r2SCAN+D3(BJ) run on tantalum(IV) sulfide, 2D sheet finished: vacuum work function = 5.11 eV
MACE-MPA-0+D3(BJ) (machine-learned potential) run on Ga2SeS, 2D sheet, bilayer, 0° twist, S atop Se finished: bilayer E_bind per unit area = 0.188 J m-2
GGA-PBE run on Ca2SrMgSi2 (Pmc21), 1 + 1 superlattice finished: calculated band gap = 0.24 eV
PBE+D3(BJ) run on SbGaSe2Te, sheet (remark: doubtful) finished: IP = 4.40 eV
rev-vdW-DF2 run on SnSb2Te4, 2D sheet, bilayer, 0° twist, Te atop Sb finished: electron affinity (EA) = 4.47 eV
WC run on vanadium(IV) telluride, 2D sheet, bilayer, one layer rotated by 180°, Te directly above V finished: largest atomic spin magnetic moment = 0.942 μ_B
PET-OMat-S (machine-learned potential) run on VNbN2 (P-6m2) finished: ΔH_f = -1.12 eV per atom
SCAN run on 4H-elemental silver (P63/mmc) finished: near-Fermi-level density of states (DOS, window half-width ≈ 0.4 eV) = 0.266 states/eV per atom